First-principles data

Task: estimate the PBEsol on r2SCAN+rVV10 geometries result for perovskite KTaO3 with 4 Nb for Ta in 8 formula units (one quasi-random cell, stress-free, space group Cc, pseudocubic axes a ≤ b ≤ c) (remark: not checked against measurements).
Answer: average BEC of K along a 1.16 e, mean K BEC along b 1.16 e, average c-axis Born charge of potassium 1.16 e, average BEC of Ta along a 8.66 e, mean Ta BEC along b 8.64 e and average c-axis Born charge of tantalum 8.64 e